DFT results

diamond-cubic Ge [Fd-3m], C on Ge's site next to interstitial H, at the measured lattice, charge 0, C3v symmetry, local vibrational mode: the highest of 4, mainly a stretch of C-H by r2SCAN => kinetic energy distribution (KED) fraction for the H atom in the defect 0.92, kinetic energy distribution (KED) fraction for the C atom in the defect 0.08, vibration angle of the defect's H atom from a ⟨111⟩ direction 0 deg
zinc-blende GaP, hydrogen interstitial paired with substitutional oxygen on the phosphorus site, charge +2, Cs symmetry, local vibrational mode: the 3rd highest of 4, a bend or wag of H across its bond to O by r2SCAN => kinetic energy distribution (KED) fraction for the H atom in the defect 0.85, kinetic energy distribution (KED) fraction for the O atom in the defect 0.13, vibration angle of the defect's H atom from a ⟨100⟩ direction 7 deg
CuAu-I ordered InGaAs2 [P-4m2], Si on In's site next to a vacancy of In, In and Ga in alternate (001) planes (the real alloy is mostly random), charge -2, Cs symmetry, local vibrational mode: the 2nd highest of 3 by r2SCAN => kinetic energy distribution (KED) fraction for the Si atom in the defect 0.83, fractional contribution to the kinetic energy of the mode from one arsenic atom located 2.43 Å from the defect silicon 0.06, proportion of the vibrational mode's kinetic energy carried by an As neighbour 2.44 Å away from the Si of the defect (greater share of 2 such neighbours) 0.05, proportion of the vibrational mode's kinetic energy carried by an As neighbour 2.44 Å away from the Si of the defect (lesser share of 2 such neighbours) 0.04, angle of the mode eigenvector to the crystallographic c axis at the defect's silicon atom 9 deg
4H-SiC [P6$_{3}$mc], substitutional titanium on the silicon site paired with silicon on the carbon site, 4H polytype, charge +3, Cs symmetry, local vibrational mode: the 5th highest of 6, mostly of atoms other than the defect's Si, in a phonon gap by r2SCAN (remark: the ground state's spin is unsure) => kinetic energy distribution (KED) fraction for one carbon atom 1.93 Å from the defect's silicon 0.33, modal kinetic energy fraction (one Si at 2.40 Å from the defect Si) 0.12, fractional contribution to the mode kinetic energy from a C atom in the neighbourhood of the defect 0.07, kinetic energy distribution (KED) fraction for one carbon atom 1.81 Å from the defect's silicon 0.07, kinetic energy distribution (KED) fraction for one carbon atom 1.88 Å from the defect's silicon 0.05
alpha-Al$_{2}$O$_{3}$ [R$\bar{3}$c], vacancy on the aluminum sublattice paired with substitutional carbon on the aluminum site, charge +3, C3 symmetry, local vibrational mode: the 2nd highest of 2, mostly of atoms other than the defect's C by r2SCAN (remark: the ground state's spin is unsure) => highest single-atom kinetic energy fraction of the mode among 3 O neighbors at 1.29 Å from the defect C atom 0.33, kinetic energy distribution (KED) fraction for the 2nd most contributing of 3 O atoms located 1.29 Å from the defect C 0.33, proportion of the vibrational mode's kinetic energy carried by an O neighbour 1.29 Å away from the C of the defect (3rd greatest share of 3 such neighbours) 0.33
quartz-type GeO$_{2}$, substitutional nitrogen on the oxygen site paired with substitutional aluminum on the germanium site, charge +1, C1 symmetry, local vibrational mode: the 2nd highest of 5 found about its light atoms, in a phonon gap by r2SCAN => kinetic energy distribution (KED) fraction for the N atom in the defect 0.75, fractional contribution to the kinetic energy of the mode from one oxygen atom located 1.34 Å from the defect nitrogen 0.12, fractional contribution to the kinetic energy of the mode from one aluminum atom located 1.98 Å from the defect nitrogen 0.07, kinetic energy distribution (KED) fraction for one germanium atom 1.93 Å from the defect's nitrogen 0.02, angle of the mode eigenvector to the crystallographic c axis at the defect's nitrogen atom 85 deg
zinc-blende GaAs, lithium interstitial paired with substitutional silicon on the arsenic site, charge 0, C3v symmetry, local vibrational mode: the highest of 4, shared by the defect's Si and Li by r2SCAN => kinetic energy distribution (KED) fraction for the Si atom in the defect 0.58, kinetic energy distribution (KED) fraction for the Li atom in the defect 0.35, kinetic energy distribution (KED) fraction for one gallium atom 2.37 Å from the defect's silicon 0.05, vibration angle of the defect's Si atom from a ⟨111⟩ direction 0 deg
molybdenite (MoS$_{2}$) [P6$_{3}$/mmc], substitutional chlorine on the sulfur site paired with substitutional carbon on the sulfur site, 2H polytype, at the measured lattice, charge 0, C3v symmetry, local vibrational mode: the 2nd highest of 2 by r2SCAN => kinetic energy distribution (KED) fraction for the C atom in the defect 0.90, fractional contribution to the mode kinetic energy from a Cl atom in the neighbourhood of the defect 0.03, fraction of the mode's kinetic energy on a Mo atom 2.02 Å from the defect's C atom (largest fraction among 3 such atoms) 0.02, fraction of the mode's kinetic energy on a Mo atom 2.02 Å from the defect's C atom (2nd largest fraction among 3 such atoms) 0.02, mode KE fraction on one Mo at 2.02 Å from defect C (3rd highest of 3 values) 0.02, angle of the mode eigenvector to the crystallographic c axis at the defect's carbon atom 2 deg
wurtzite GaN [P6$_{3}$mc], substitutional boron on the gallium site paired with substitutional boron on the gallium site, charge +1, C1 symmetry, local vibrational mode: the 10th highest of 13 found about its light atoms, in a phonon gap by r2SCAN (remark: further local modes may be missing) => proportion of the vibrational mode's kinetic energy carried by an N neighbour 1.52 Å away from the B of the defect (greater share of 2 such neighbours) 0.26, proportion of the vibrational mode's kinetic energy carried by an N neighbour 1.52 Å away from the B of the defect (lesser share of 2 such neighbours) 0.23, mode kinetic energy fraction on the defect B with the shorter nearest-neighbor B–N distance 0.19, fractional contribution to the kinetic energy of the mode from one nitrogen atom located 1.53 Å from the defect boron 0.12
ferroelectric orthorhombic HfO$_{2}$, substitutional carbon on the oxygen site paired with substitutional carbon on the oxygen site, charge +4, at a 4-fold site of O, C1 symmetry, local vibrational mode: the 4th highest of 4 by r2SCAN (remark: may lie within the host's longitudinal optical band) => fractional contribution to the mode's kinetic energy from the defect's other carbon atom 0.47, proportion of the vibrational mode's kinetic energy carried by an O neighbour 1.37 Å away from the C of the defect (greater share of 2 such neighbours) 0.15, proportion of the vibrational mode's kinetic energy carried by an O neighbour 1.37 Å away from the C of the defect (lesser share of 2 such neighbours) 0.11, KE(C)/KE(mode) for one of the defect's two C atoms 0.10